Computed values

formula; symmetry; method; remark; net magnetic moment μ [Bohr magnetons per atom]
GdYH2O2; Pmc21; r2SCAN; -; 0.0
calcium indium oxide Ca4InO5; I4/m; r2SCAN; -; 0.0
Be5CN2; P6_3mc; HSE06; -; 0.0
BaAg2 intermetallic; P6/mmm; r2SCAN; -; 0.0
Mg3N2 (magnesium nitride); P-3m1; r2SCAN; -; 0.0
Cu2ZnSiSeS3; Cm; HSE06; -; 0.0
SmNiB3C; I-42m; r2SCAN; 4f moments left out; 0.0
magnesium copper phosphide MgCuP7; P2_13; r2SCAN; -; 0.0
BaSrCrMoO6; F-43m; r2SCAN; -; 0.2
TlGeTaO5; Pnma; r2SCAN; -; 0.0
zirconium molybdenum nitride Zr4MoN2; I4/mmm; r2SCAN; -; 0.0
barium tantalum niobium oxide Ba2TaNb4O9; P4/mmm; r2SCAN; -; 0.0
magnesium silicide Mg5Si3; I4/mcm; PBEsol; -; 0.0
calcium aluminum titanium nitride CaAlTiN3; Cmcm; HSE06; -; 0.0
GeV3O9; Cc; r2SCAN+U; the magnetic order is undecided; 0.1
thallium zinc selenide Tl2Zn3Se4; P2/c; r2SCAN; -; 0.0